Calculated properties

With r2SCAN+rVV10, we obtain for the reaction O-H* + Mo(C6H6)2 → O-Mo(C6H6)(C6H6·H)* on a-SiO₂ (4.1 OH/nm²) (A = 1.45 nm² per cell) (remark: this method missed its lab check on barriers; a lower path may exist; a structure isn't fully relaxed; one patch of a glass that a learned potential made; the slab has a lower form) a TS energy relative to separated reactants of 0.00 eV.